Calculated properties

orthorhombic TmHf₅NiGe₂ [#38] | r2SCAN meta-GGA | ΔEf: -0.5 eV/atom
monoclinic Ca₂Pt₂Al [#15] | r2SCAN meta-GGA | ΔEf: -1.1 eV/atom
sulvanite-type copper tantalum telluride | HSEsol | ΔEf: -0.4 eV/atom
tetragonal ordered MgTe₀.₅Se₀.₅ [#122] | DFT (PBE) | ΔEf: -1.1 eV/atom